Computed values

compound; symmetry; case; theory; remark; result
Ni5Mn; Cmmm; compare: mixture; LDA; -; computed Eg (LDA) 0.00 eV
Y dissolved in Al at 400 K; -; -; r2SCAN; -; change in crystal volume due to one solute atom 18.1 Å^3
MgO2H2(0001) grown on Ge(100), coincidence cell 3; -; -; r2SCAN+rVV10; -; "work of separation W_sep 0.219 J/m²; shortest film–substrate distance 2.57 angstrom; interface dipole -0.511 eV"
Na3OCl(100) on SnO2(100); -; -; r2SCAN+rVV10 with HSE06 band edges; -; "valence band step from SnO2 to Na3OCl 0.694 eV; conduction band step from SnO2 to Na3OCl 1.50 eV"
β-(AlxGa1−x)2O3 (x = 0.125)/β-(AlxGa1−x)2O3 (x = 0.375) heterojunction, (001) orientation, at the in-plane lattice constant of β-Al0.75Ga1.25O3; -; -; a dielectric-dependent hybrid + SOC; -; "conduction band step from β-Al0.25Ga1.75O3 to β-Al0.75Ga1.25O3 0.471 eV; computed band gap of β-Al0.25Ga1.75O3 5.41 eV; computed band gap of β-Al0.75Ga1.25O3 5.94 eV"
HfSi2 on a Si(100) substrate; -; -; r2SCAN; -; interfacial energy γ 1.11 J/m²
ErAuSn(110) grown on Ge(110); -; -; r2SCAN+rVV10; -; "work of separation W_sep 1.99 J/m²; shortest film–substrate distance 2.57 angstrom; interface dipole -0.648 eV"
BaMoO4(001) grown on FeS2(100); -; -; r2SCAN+rVV10; -; "work of separation W_sep 1.16 J/m²; shortest film–substrate distance 2.08 angstrom; interface dipole -1.14 eV"
SrF2(110) on SiO2(100) [I-42d], coincidence cell 3; -; -; r2SCAN+rVV10 with HSE06 band edges; -; "valence band step from SiO2 to SrF2 -0.691 eV; conduction band step from SiO2 to SrF2 0.553 eV"
YGe(001) grown on ZnO(10-10); -; -; r2SCAN+rVV10; -; "shortest film–substrate distance 2.18 angstrom; interface dipole -1.26 eV"
VTc(100) grown on Te(10-10); -; -; r2SCAN+rVV10; -; "shortest film–substrate distance 2.67 angstrom; interface dipole -0.674 eV"
MgO2H2(0001) grown on cubic GaN(111)A; -; -; r2SCAN+rVV10; -; "work of separation W_sep 0.778 J/m²; shortest film–substrate distance 1.89 angstrom; interface dipole -2.65 eV"
BaAg2(112) grown on TiN(100); -; -; r2SCAN+rVV10; -; "work of separation W_sep 0.934 J/m²; shortest film–substrate distance 2.36 angstrom; contact potential difference Φ(BaAg2) − Φ(TiN) -0.00574 eV"
NiAl(110) grown on cubic TaN(100); -; -; r2SCAN+rVV10; -; "work of separation W_sep 2.35 J/m²; shortest film–substrate distance 2.07 angstrom; contact potential difference Φ(NiAl) − Φ(TaN) 1.73 eV"
Im-3m Mo(100) on Fm-3m CsH(100); -; -; r2SCAN+rVV10; -; "shortest film–substrate distance 1.99 angstrom; interface dipole 3.50 eV"
Im-3m Nb(100) on I-42m Zr3GeO8(001); -; -; r2SCAN+rVV10 with HSE06 band edges; this method failed a lab check: a barrier's change between two metals on one substrate; "electron injection barrier 1.38 eV; hole injection barrier 4.34 eV"
CoSi(111) grown on BaI2(001); -; -; r2SCAN+rVV10; this method failed a lab check: work of separation; work of separation W_sep 0.859 J/m²
NiBr2(0001) grown on BeO(11-20); -; -; r2SCAN+rVV10; -; "work of separation W_sep 0.287 J/m²; shortest film–substrate distance 3.17 angstrom; interface dipole -0.157 eV"
CoPt(100) grown on AlP(110); -; -; r2SCAN+rVV10; -; "shortest film–substrate distance 2.27 angstrom; interface dipole -0.280 eV"
Fm-3m NaF(100) on Fm-3m KCl(100); -; -; r2SCAN+rVV10; -; "work of separation W_sep 0.228 J/m²; shortest film–substrate distance 2.78 angstrom; interface dipole -0.724 eV"
Ti2N(210) grown on cubic TaN(100); -; -; r2SCAN+rVV10; -; "work of separation W_sep 4.48 J/m²; shortest film–substrate distance 1.95 angstrom; contact potential difference Φ(Ti2N) − Φ(TaN) 0.903 eV"
NbSe2(0001) grown on Bi2Se3(0001); -; -; r2SCAN+rVV10; -; "shortest film–substrate distance 3.47 angstrom; interface dipole 0.138 eV"
BaAg5(11-21) grown on HfSe3(10-1); -; -; r2SCAN+rVV10; this method failed a lab check: work of separation; work of separation W_sep 1.23 J/m²
Pt(100) grown on Sr2ZnN2(001); -; -; r2SCAN+rVV10; this method failed a lab check: work of separation; work of separation W_sep 1.85 J/m²